| formula | space group | system | theory | result |
|---|---|---|---|---|
| tetragonal GaRuSr(101) slab | P4/nmm | 15.1 Å film | HSEsol | calculated band gap 0.00 eV |
| tetragonal CuGdOSe | P4/nmm | - | DD-r2SCANH | calculated widest gap near the Fermi level 2.606 eV; calculated gap between filled and empty levels 2.606 eV; largest spin moment on one atom 6.932 μB |
| rhombohedral Cd3Mg2SeTe4 | R3m | - | TASK | mean electron effective mass 0.21 m_e |
| monoclinic F5InZn | C2/c | neutral vacant fluorine site (site 3 of 3), 28-atom cell, from the pure elements | PBEsol | formation energy 4.33 eV |